{"compound": "intermetallic LuAg5", "space_group": "C2/m", "method": "PET-OMAD-S (machine-learned potential)", "remark": "doubtful: it relaxed to a cell whose proportions differ from the given one's by over 8%", "atomic volume [A^3/atom]": 18}
{"compound": "O1-NiO2", "method": "rev-vdW-DF2", "computed largest eigenvalue gap in the neighborhood of the Fermi level [eV]": 0.726, "computed gap between the highest occupied and lowest unoccupied levels [eV]": 0.726}
{"compound": "ScSi2TaO8", "space_group": "I-4", "system": "hafnium substituting for scandium, 1 in 4", "method": "r²SCAN", "total spin moment ms of the cell [μB]": 1, "largest local spin magnetic moment μ_spin [μB]": 0.139}
{"compound": "intermetallic Pt2CuZn(11-20) surface", "space_group": "R-3m", "system": "6.9 Å film", "method": "r²SCAN+SOC", "N(E) within ~0.2 eV of EF [states/eV per atom]": 0.621}
{"compound": "Nb6WRh", "space_group": "Pm-3", "system": "Mo substituting for W, 1 in 4", "method": "r²SCAN+rVV10", "substitutional energy [eV]": -0.1}
{"compound": "SnSb3", "space_group": "Pmm2", "system": "Bi substituting for Sb (next to 2 Sb and 4 Sn), 1 in 24", "method": "HSE", "remark": "doubtful: it includes the strain energy of another functional's geometry", "substitutional energy [eV]": 0.0}
{"compound": "Hf2S2TeSe", "system": "ultrathin sheet", "method": "HSE", "E_vac − E_CBM [eV]": 4.7}
{"compound": "intermetallic Y3PtIn5", "space_group": "P31m", "method": "HSE", "N(E) within ~0.4 eV of EF [states/eV per atom]": 0.231}
{"compound": "intermetallic AuCu3Al2", "space_group": "I4_1/amd", "method": "EAM (force field)", "polycrystalline shear modulus in the Voigt-Reuss-Hill approximation [GPa]": 33.16, "modulus of elasticity (Hill average) [GPa]": 90.36, "single-crystal elastic constant C11 [GPa]": 135.6, "single-crystal elastic constant C12 [GPa]": 96.95, "single-crystal elastic constant C13 [GPa]": 97.91, "single-crystal elastic constant C33 [GPa]": 130.7}
{"compound": "wurtzite-derived Mg2PN3", "system": "indium substituting for phosphorus, 1 in 8", "method": "r²SCAN", "cell parameter a [angstrom]": 9.825, "cell length b [angstrom]": 5.693, "c-axis lattice parameter [angstrom]": 4.800, "mean dopant–neighbour distance over the 4 closest atoms [angstrom]": 2.069, "per-atom volume change ΔV/V0 [%]": 3.749}
{"compound": "ScPd5Te", "space_group": "P4/mmm", "system": "neutral Sc vacancy, 28-atom cell", "method": "OFR2", "N(E) within ~0.4 eV of EF [states/eV per atom]": 0.357}
{"compound": "PbGe3STe2Se", "space_group": "Cm", "method": "PET-OMat-S (machine-learned potential)", "atomic volume [A^3/atom]": 27}
{"compound": "intermetallic Mo4AgCuAl10", "space_group": "Pmmm", "system": "neutral aluminum on the molybdenum site (site 1 of 3), 32-atom cell", "method": "GGA-PBEsol", "N(E) within ~0.4 eV of EF [states/eV per atom]": 0.304}
{"compound": "In3GaN4", "space_group": "Cm", "system": "neutral Ga interstitial, 32-atom cell, from the pure elements", "method": "HSE", "remark": "doubtful: it includes the strain energy of another functional's geometry", "energy of formation [eV]": 4.9}
{"compound": "Ta4Ca4SO13", "space_group": "Pmm2", "system": "middle pair", "method": "r²SCAN", "energy change ΔE on forming the pair from isolated defects [eV]": -2.236}
{"compound": "Sn2As2Se5", "space_group": "P-3m1", "system": "copper substituting for tin, 1 in 8", "method": "r²SCAN+rVV10", "cell parameter a [angstrom]": 3.932, "c-axis lattice parameter [angstrom]": 16.26, "mean dopant–neighbour distance over the 6 closest atoms [angstrom]": 2.892, "per-atom volume change ΔV/V0 [%]": -1.542}
{"compound": "CaMgP", "space_group": "I4/mmm", "method": "rVV10", "computed gap between the highest occupied and lowest unoccupied levels [eV]": 0.000}
{"compound": "zirconium gold carbide Zr3AuC", "space_group": "Cmcm", "method": "r²SCAN", "cell parameter a [angstrom]": 3.395, "cell length b [angstrom]": 11.75, "c-axis lattice parameter [angstrom]": 9.096, "calculated density [g/cm³]": 8.832, "average nearest-neighbor distance [angstrom]": 2.427, "shortest interatomic distance d_min [angstrom]": 2.303}
{"compound": "intermetallic MgSc4PdCu2(11-20) surface", "space_group": "R-3m", "system": "11.7 Å film", "method": "GGA-PBEsol", "specific surface energy [J/m^2]": 1.3}
{"compound": "rhodium palladium silicide Rh2PdSi2", "space_group": "P4/mbm", "method": "GGA-PBEsol", "N(E) within ~0.2 eV of EF [states/eV per atom]": 0.384, "polycrystalline shear modulus in the Voigt-Reuss-Hill approximation [GPa]": 78.96, "modulus of elasticity (Hill average) [GPa]": 213.1, "single-crystal elastic constant C11 [GPa]": 328.2, "single-crystal elastic constant C12 [GPa]": 216.9, "single-crystal elastic constant C13 [GPa]": 153.8}
{"compound": "Nb4Cr4CN3", "space_group": "Amm2", "system": "neutral O interstitial, 24-atom cell, from the pure elements", "method": "r²SCAN", "energy of formation [eV]": 1.9}
{"compound": "niobium tungsten germanide Nb2WGe6", "space_group": "C222", "method": "r²SCAN", "θD^el [K]": 471.5}
{"compound": "CsScS2", "space_group": "R3m", "system": "(11-20) surface, 5.7 Å film", "method": "r²SCAN+rVV10+SOC", "ionization energy [eV]": 4.1}
{"compound": "PuBr3", "space_group": "Cmcm", "method": "rVV10", "magnetic moment per atom [μB per atom]": 1.2}